* Ge<sub>13</sub>C (I-4m2, no. 119), +2% equibiaxial strain in (001), other strain components zero: DFT-PBEsol D(E) averaged from about 0.4 eV below to about 0.4 eV above E<sub>F</sub> 0.118 states/eV per atom, energy relative to the unstrained structure 8.699 meV/atom, average of the two in-plane principal stresses (tension taken as positive) 3.126 GPa
* YCuO<sub>3</sub> (R-3c, no. 167): LDA (VWN) D(E) averaged from about 0.4 eV below to about 0.4 eV above E<sub>F</sub> 0.276 states/eV per atom
* β-AgMgSb (P4/nmm): DFT-PBEsol D(E) averaged from about 0.4 eV below to about 0.4 eV above E<sub>F</sub> 0.347 states/eV per atom
* Ti3Mo2WGe2Si (Amm2): DFT-PBEsol D(E) averaged from about 0.4 eV below to about 0.4 eV above E<sub>F</sub> 0.767 states/eV per atom, Voigt–Reuss–Hill shear modulus 83.24 GPa, Hill-averaged Young's modulus 218.2 GPa, maximum zone-centre phonon frequency ω<sub>max</sub> of the modelled cell 463.5 cm-1, ΔE<sub>mix</sub> vs. P-62m Ti<sub>3</sub>Mo<sub>3</sub>Ge<sub>2</sub>Si and P-62m Ti<sub>3</sub>W<sub>3</sub>Ge<sub>2</sub>Si -1.175 meV/atom, Hill-averaged Poisson ratio 0.311
* titanium(IV) carbide (TiC) (Immm, no. 71), at the lattice parameters of TiB: r2SCAN+rVV10 D(E) averaged from about 0.4 eV below to about 0.4 eV above E<sub>F</sub> 0.143 states/eV per atom
* magnetite (Fe3O4) (Fd-3m), +3% uniaxial strain along [001]: DFT-HSE06 D(E) averaged from about 0.4 eV below to about 0.4 eV above E<sub>F</sub> 0.188 states/eV per atom, spin polarization around the Fermi energy -100 %, maximum local spin moment 4.009 Bohr magnetons, energy relative to the unstrained structure 3.962 meV/atom, uniaxial tensile stress (negative in compression) 4.551 GPa [observed: unstrained Fe3O4 (Fd-3m): ordered moment 3.7 μB (powder, for Fe, 298 K, B (octahedral) site, room temperature uncertain)]
* Zr6PtSb2 (P-62m): DFT-r2SCAN D(E) averaged from about 0.4 eV below to about 0.4 eV above E<sub>F</sub> 0.661 states/eV per atom
* Sc2NiIr (Cmmm): r2SCAN+rVV10 D(E) averaged from about 0.4 eV below to about 0.4 eV above E<sub>F</sub> 0.491 states/eV per atom
* Rh<sub>2</sub>Ni<sub>2</sub>Mg<sub>3</sub>In (Fmmm, no. 69): DFT-r2SCAN D(E) averaged from about 0.4 eV below to about 0.4 eV above E<sub>F</sub> 0.288 states/eV per atom, maximum zone-centre phonon frequency ω<sub>max</sub> of the modelled cell 342.0 cm-1, ΔE<sub>mix</sub> vs. P4/mmm RhNiMg<sub>2</sub> and P4/mmm RhNiIn<sub>2</sub> -67.28 meV/atom
* Ca<sub>4</sub>PdPtAu<sub>2</sub>P<sub>4</sub> (Imm2, no. 44): DFT-HSE06 (remark: doubtful) D(E) averaged from about 0.4 eV below to about 0.4 eV above E<sub>F</sub> 0.178 states/eV per atom
* VPd<sub>3</sub> (R-3m, no. 166): MVS D(E) averaged from about 0.4 eV below to about 0.4 eV above E<sub>F</sub> 1.102 states/eV per atom, spin polarization around the Fermi energy 70.09 %, maximum local spin moment 1.690 Bohr magnetons
* HfCoNiIn (I-4m2): DFT-r2SCAN D(E) averaged from about 0.4 eV below to about 0.4 eV above E<sub>F</sub> 0.291 states/eV per atom, spin polarization around the Fermi energy 25.32 %, maximum local spin moment 1.569 Bohr magnetons
* WPtMo<sub>2</sub>S<sub>8</sub> (P-6m2, no. 187): r2SCAN+D3(BJ) D(E) averaged from about 0.4 eV below to about 0.4 eV above E<sub>F</sub> 0.216 states/eV per atom
* scandium monogermanide (ScGe) (P2<sub>1</sub>/m, no. 11): WC D(E) averaged from about 0.4 eV below to about 0.4 eV above E<sub>F</sub> 0.524 states/eV per atom
* Ca3ZnV2O8 (R-3m): SOGGA D(E) averaged from about 0.4 eV below to about 0.4 eV above E<sub>F</sub> 0.412 states/eV per atom, spin polarization around the Fermi energy 75.89 %, maximum local spin moment 0.862 Bohr magnetons
* MgCdPd<sub>3</sub>Si (R3m, no. 160): WC D(E) averaged from about 0.4 eV below to about 0.4 eV above E<sub>F</sub> 0.274 states/eV per atom